First-principles data

When amorphous Si3N4 is calculated with DFT-r2SCAN (remark: a learned potential made the glass), the theoretical Eg including band tails is 3.29 eV. We ran DFT-HSE06 on a-Sr0.39Al0.33Sc0.19Si0.09O1.35 (remark: a learned potential made the glass) and found that its theoretical band gap Eg including band-tail states is 4.958 eV. When a-Sr0.49Si0.41Y0.1O1.46 is calculated with DFT-HSE06 (remark: a learned potential made the glass), the theoretical band gap Eg including band-tail states is 5.400 eV. When amorphous Si66Al19Ti9Mg6 oxide is calculated with DFT-r2SCAN (remark: a learned potential made the glass), the theoretical band gap Eg including band-tail states is 3.268 eV. When amorphous silicon scandium titanium oxynitride (Sc/(Si+Sc+Ti) = 0.09, Ti/(Si+Sc+Ti) = 0.08, N/(N+O) = 0.09) is calculated with DFT-HSE06 (remark: a learned potential made the glass), the theoretical band gap Eg including band-tail states is 3.916 eV. We ran DFT-HSE06 on a-Si0.65La0.21Sc0.14O1.825 (remark: a learned potential made the glass) and found that its theoretical band gap Eg including band-tail states is 5.821 eV. When amorphous Si94Ta6 oxide is calculated with DFT-HSE06 (remark: a learned potential made the glass), the theoretical band gap Eg including band-tail states is 5.811 eV. We ran DFT-HSE06 on amorphous Si79Ta16Sc5 oxide (remark: a learned potential made the glass) and found that its theoretical band gap Eg including band-tail states is 5.659 eV. We ran DFT-HSE06 on amorphous Si64La29Ti7 oxide (remark: a learned potential made the glass) and found that its theoretical band gap Eg including band-tail states is 4.836 eV. We ran DFT-r2SCAN on amorphous silicon yttrium aluminum titanium oxynitride (Y/(Si+Y+Al+Ti) = 0.25, Al/(Si+Y+Al+Ti) = 0.18, Ti/(Si+Y+Al+Ti) = 0.1, N/(N+O) = 0.36) (remark: a learned potential made the glass) and found that its theoretical band gap Eg including band-tail states is 2.256 eV. When a-Al0.71Si0.29O1.645 is calculated with DFT-HSE06 (remark: a learned potential made the glass), the theoretical band gap Eg including band-tail states is 5.385 eV. We ran DFT-HSE06 on amorphous silicon aluminum yttrium oxynitride (Al/(Si+Al+Y) = 0.3, Y/(Si+Al+Y) = 0.27, N/(N+O) = 0.15) (remark: a learned potential made the glass) and found that its theoretical band gap Eg including band-tail states is 4.749 eV.